At the r2SCAN+rVV10 level, the band of the bend of NH bonded to Hf and two Si (the lower in wavenumber of 2 such; one mode per cell) at the reacting site after the step N-H* + Hf(NMe2)4 → N-Hf(NMe2)3* + HNMe2 on amorphous Si₃N₄ slab bearing 4.3 NH₂ and 4.3 NH per square nanometer of surface (1.2 nm² cell) (remark: such values missed their lab check in r2SCAN+rVV10; one small patch, and a learned potential made the glass; the product may have lower forms) shows a harmonic wavenumber of 959 cm^-1.
According to RPBE at r2SCAN's lattice, a pair made of vanadium incorporated on the Si sublattice and interstitial C in 4H-carborundum (4H polytype, charge +2, Cs symmetry, local vibrational mode: the 2nd highest of 3 found about its light atoms, mostly of atoms other than the defect's C, in a phonon gap) (remark: its lab check passed, but had no case like this; further local modes may be missing) has a harmonic wavenumber of 715 cm^-1.
At the PBEsol at r2SCAN's lattice level, a pair made of Al incorporated on the La sublattice and Sr incorporated on the La sublattice in hexagonal lanthanum sesquioxide [P3̄m1] (charge -1, C1 but nearly Cs symmetry, local vibrational mode: the highest of 4, mainly a stretch of O-Al) (remark: its lab check passed, but had no case like this) shows a harmonic wavenumber of 651 cm^-1.
At the PBEsol level, the band of the scissor of SiH2 bonded to C and Si (one mode per cell) at the reacting site after the step SiH3CH3(g) → SiH2CH3* + H* (at the two atoms of one dimer (bare Si and bare Si)) on clean Si0.25Ge0.75(001)-2×1 (2.5 nm² cell) (remark: the product may have lower forms) shows a harmonic wavenumber of 884 cm^-1.
According to rev-vdW-DF2, the band of the symmetric C-H stretch of CH2 bonded to two C (2 modes per cell) at the reacting site after the step O-H* + SiMe3(NC4H8) → O-SiMe2(NC4H8)* + CH4 on OH-terminated amorphous SiO₂ (4.1 OH nm⁻²) (1.5 nm² cell) (remark: such values missed their lab check in r2SCAN+rVV10; one small patch, and a learned potential made the glass; the product may have lower forms) has a harmonic vibrational frequency (intensity-weighted average) of 2950 cm^-1.
At the PBEsol level, the band of the rock of SnH2 bonded to Ge (mixed with the torsion of SnH2 bonded to Ge; one mode per cell) at the reacting site after the step SnH4(g) → SnH3* + H* (at neighbouring atoms of two dimers in one row (bare Si and bare Ge)) on clean Si(001)-2×1 (2.4 nm² cell) (remark: the product may have lower forms) shows a harmonic wavenumber of 365 cm^-1.
At the r2SCAN level, a pair made of P incorporated on the N sublattice and a Ga monovacancy in GaN (gallium mononitride) (charge -3, Cs symmetry, local vibrational mode: the 2nd highest of 3, in a phonon gap) (remark: its lab check passed, but had no case like this) shows a harmonic wavenumber of 428 cm^-1.
According to r2SCAN+rVV10, the band of the skeletal bend at N bonded to two C and Si (mixed with the torsion of CH3 bonded to C; skeletal bend at CH2 bonded to C and N; the 3rd highest in wavenumber of 3 such; one mode per cell) at the reacting site before the step O-SiH2(NEt2)* + H2O → O-SiH2(OH)* + HNEt2 (earlier: SiH2(NEt2)2 binds at O-H and loses NEt2 as HNEt2) on OH-terminated amorphous InGaZnO₄ (6.9 OH nm⁻²) (1.2 nm² cell) (remark: such values missed their lab check in r2SCAN+rVV10; one small patch, and a learned potential made the glass) has a harmonic wavenumber of 309 cm^-1 and a harmonic frequency ω of the deuterated analog (D for H) of 260 cm^-1.
According to PBEsol at r2SCAN's lattice, a pair made of C incorporated on the O sublattice and Ga incorporated on the Zr sublattice in monoclinic zirconium(IV) oxide (charge +3, at a 3-fold site of O, C1 symmetry, local vibrational mode: the 3rd highest of 3, mainly a stretch of Ga-C) (remark: its lab check passed, but had no case like this; may lie within the host's longitudinal optical band) has a harmonic wavenumber of 804 cm^-1.
According to HSE06 at r2SCAN's lattice, a pair made of Si incorporated on the Y sublattice and an O monovacancy in cubic yttrium sesquioxide (charge +3, C1 symmetry, local vibrational mode: the 2nd highest of 4) (remark: its lab check passed, but had no case like this) has a harmonic wavenumber of 811 cm^-1.
At the RPBE at r2SCAN's lattice level, a pair made of B incorporated on the Ga sublattice and Mg incorporated on the Ga sublattice in GaAs (gallium monoarsenide) (charge -1, Cs symmetry, local vibrational mode: the 3rd highest of 6) shows an ω_harm (64-site cell, 1 k-point) of 488 cm^-1.
According to PBEsol, the band of the antisymmetric deformation of CH3 bonded to C (2 modes per cell) at the reacting site after the step Ge-H* + Hf(NEtMe)4 → Ge-NEtMe* + HfH(NEtMe)3 on H-saturated Ge(100)-2×1 (two H per dimer, one on each Ge) (1.3 nm² cell) (remark: the product may have lower forms) has a harmonic vibrational frequency (intensity-weighted average) of 1419 cm^-1.